Calculations on Ta24Ti36N40 with an amorphous structure (liquid-quenched) with GGA-PBEsol (remark: a learned potential made the glass) yield a density d of 9.04 g/cm³.
With GGA-PBEsol, we obtain for randomly distributed substitutional Sn on Al sites in cubic NiAl (Pm-3m) (25.0 defects per 100 lattice sites, i.e. 50% of the Al sublattice) (remark: the lattice partly rebuilt itself on relaxing; a cell changed shape, which a film might not allow) a crystallographic density Dx of 7.89 g/cm³ and a volumetric strain with respect to the ideal crystal with an equal number of sites (error bar of at least 0.5 percentage points) of 18.7 %.
Calculations on O atoms randomly occupying interstitial sites in cubic CoSi (P2_13) (concentration of 6.2 per 100 lattice sites, magnetic moments initialized parallel) with GGA-PBEsol yield a crystallographic density Dx of 6.57 g/cm³ and a volumetric strain with respect to the ideal crystal with an equal number of sites (error bar of at least 0.5 percentage points) of 6.7 %.
Calculations on randomly placed Co atoms on Cu sites in CuAl2 (I4/mcm) (11.9 per 100 lattice sites, or 36% of the Cu sites) with GGA-PBEsol yield a crystallographic density Dx of 4.57 g/cm³ and a volumetric strain with respect to the ideal crystal with an equal number of sites (error bar of at least 0.5 percentage points) of -3.1 %.
Calculations on crystalline Os3(CO)9Se2 (P-1 phase, molecular solid, 2 formula units in each primitive cell) with rev-vdW-DF2 yield a volumetric mass density of 4.074 g/cm³ and a wavenumber of the softest optical mode at Γ of 20 cm-1.
Calculations on m-phase HfO2 (P21/c) containing scandium at 12.5% and molybdenum at 6.25% of all cations (zero pressure, one Hf26Sc4Mo2O64 SQS) with r2SCAN+rVV10 yield a volumetric mass density of 9.243 g/cm³ and an effective polar phonon wavenumber of 340 cm-1.
With r2SCAN+rVV10, we obtain for Pca2₁ ZrO2 with 6.25% Eu on cation sites, compensated by vacancies on 1.56% of O sites (zero pressure, one Zr30Eu2O63 SQS) a volumetric mass density of 6.101 g/cm³ and an effective polar phonon wavenumber of 285 cm-1.
With rev-vdW-DF2, we obtain for solid Ca(C13H25N2)2 (C13H25N2 has SMILES CC(=CC(C)=NC(C)(C)C)[N-]C(C)(C)C) (molecular crystal, space group P21/c, 4 formula units per primitive cell, hypothetical packing copied from the Sr analogue) a volumetric mass density of 1.099 g/cm³ and a lattice constant along the unique axis of 11.218 Å.
Calculations on polar orthorhombic (Pca21) HfO2 with La on 3.12% of the cation sites and V on 3.12% of the cation sites (stress-free, one quasi-random Hf30LaVO64 cell) with r2SCAN+rVV10 yield a volumetric mass density of 10.168 g/cm³ and an effective polar phonon wavenumber of 286 cm-1.
Calculations on Ta54Si36N10 with an amorphous structure (liquid-quenched) with GGA-PBEsol (remark: a learned potential made the glass) yield a density d of 12.1 g/cm³.
Calculations on randomly distributed substitutional As on Ir sites in cubic Ir (Fm-3m) (2.9 defects per 100 lattice sites) with GGA-PBEsol yield a crystallographic density Dx of 22.2 g/cm³ and a volumetric strain with respect to the ideal crystal with an equal number of sites (error bar of at least 0.5 percentage points) of 0.3 %.
Calculations on Ta36Al54C10 with an amorphous structure (liquid-quenched) with GGA-PBEsol (remark: a learned potential made the glass) yield a density d of 8.52 g/cm³.
Calculations on randomly distributed substitutional Zr on Mo sites in cubic Mo (Im-3m) (3.0 defects per 100 lattice sites) with GGA-PBEsol yield a crystallographic density Dx of 10.4 g/cm³ and a volumetric strain with respect to the ideal crystal with an equal number of sites (error bar of at least 0.5 percentage points) of 0.9 %.
With GGA-PBEsol, we obtain for amorphous Ti48Al12N40 (melt-quenched) (remark: a learned potential made the glass) a density d of 4.48 g/cm³.
Calculations on solid Co(C13H19N2)2 (C13H19N2 has SMILES CC(C)N=c1cccccc1[N-]C(C)C) (P-1 phase, molecular solid, 2 formula units in each primitive cell) with rev-vdW-DF2 yield a volumetric mass density of 1.288 g/cm³.
With GGA-PBEsol, we obtain for Ta54N36O10 with an amorphous structure (liquid-quenched) (remark: a learned potential made the glass) a density d of 13.3 g/cm³.
With r2SCAN+rVV10, we obtain for Pca2₁ ZrO2 with 12.5% Sc on cation sites, compensated by vacancies on 3.12% of O sites ((111) thin film under 0% biaxial strain, one quasirandom Zr28Sc4O62 supercell) (remark: the polar phase is strongly distorted) a volumetric mass density of 5.714 g/cm³ and an effective polar phonon wavenumber of 260 cm-1.
Calculations on solid Os(C11H17)(C7H5F6) (C11H17 has SMILES CCc1c(C)c(C)[c-](C)c1C, C7H5F6 has SMILES C=C(C=C([CH2-])C(F)(F)F)C(F)(F)F) (molecular crystal in P21, 2 formula units in the primitive cell, hypothetical structure modelled on the Ru analogue) with rev-vdW-DF2 yield a volumetric mass density of 2.079 g/cm³ and a lattice constant along the unique axis of 13.416 Å.
Calculations on Ta72C18N10 with an amorphous structure (liquid-quenched) with GGA-PBEsol (remark: a learned potential made the glass) yield a density d of 15.3 g/cm³.
With r2SCAN+rVV10, we obtain for Ba/Nb co-doped tetragonal ZrO2 (P42/nmc) with 6.25% Ba and 12.5% Nb on the cation sites (zero pressure, one Zr26Nb4Ba2O64 SQS) (remark: the tetragonal cell is distorted, and is tetragonal only on average) a volumetric mass density of 5.963 g/cm³.
Calculations on randomly placed Ge atoms on Al sites in Al (Fm-3m) (12.0 per 100 lattice sites) with GGA-PBEsol yield a crystallographic density Dx of 3.28 g/cm³ and a volumetric strain with respect to the ideal crystal with an equal number of sites (error bar of at least 0.5 percentage points) of 1.4 %.
Calculations on Mo45Si30N25 with an amorphous structure (liquid-quenched) with GGA-PBEsol (remark: a learned potential made the glass) yield a density d of 7.07 g/cm³.
Calculations on t-phase Hf0.5Zr0.5O2 (P42/nmc) doped with 6.25% Al (cation-site basis) and 3.12% Cl (anion-site basis) (zero pressure, one Hf15Zr15Al2O62Cl2 SQS) with r2SCAN+rVV10 (remark: the tetragonal cell is distorted, and is tetragonal only on average) yield a volumetric mass density of 7.891 g/cm³.
Calculations on solid Fe2(C9H20N3)2(hmds)2 (C9H20N3 has SMILES CCN(CC)C(=[N-])N(CC)CC) (molecular crystal, space group P-1, 2 formula units per primitive cell) with rev-vdW-DF2 (remark: the crystal's bond lengths may be wrong, to judge by measurements) yield a volumetric mass density of 1.189 g/cm³.
Calculations on amorphous Ru45Al30C25 (melt-quenched) with GGA-PBEsol (remark: some light atoms bonded to each other; a learned potential made the glass) yield a density d of 7.65 g/cm³.
With GGA-PBEsol, we obtain for randomly distributed substitutional Pt on Ni sites in cubic NiSi2 (Fm-3m) (12.1 defects per 100 lattice sites, i.e. 36% of the Ni sublattice) a crystallographic density Dx of 6.45 g/cm³ and a volumetric strain with respect to the ideal crystal with an equal number of sites (error bar of at least 0.5 percentage points) of 8.0 %.
With GGA-PBEsol, we obtain for Ta48C12N40 with an amorphous structure (liquid-quenched) (remark: some light atoms bonded to each other; a learned potential made the glass) a density d of 12.6 g/cm³.